MgY2Ga2 (space group P4/mbm), neutral Y-on-Ga antisite, 30-atom cell | SG4 | N(E) within ~0.4 eV of E$_F$ 0.672 states/eV per atom
KReBr$_6$ (space group #148), Ru at the Re position (Ru$_\text{Re}$), 1 in 4 | PBEsol (remark: doubtful) | N(E) within ~0.4 eV of E$_F$ 0.637 states/eV per atom | net spin magnetic moment per cell 5.411 μB | maximum local spin moment 1.366 μB